Task: estimate the r2SCAN+rVV10 result for the band of the C-C stretch of CH3 bonded to C (mixed with the N-C stretch of CH2 bonded to C and N; the lower in wavenumber of 2 such; one mode per cell) at the reacting site before the step (O)2Hf(NEtMe)2* + H2O → (O)2Hf(NEtMe)(OH)* + HNEtMe (earlier: Hf(NEtMe)4 binds at O-H and loses NEtMe as HNEtMe, then the grafted group loses NEtMe as HNEtMe to another O-H) on amorphous SiO2 with 4.1 OH per nm² (1.5 nm² cell) (remark: not checked against measurements; one small patch, and a learned potential made the glass).
Answer: infrared intensity (per cell, field normal to the surface) 0.7 km/mol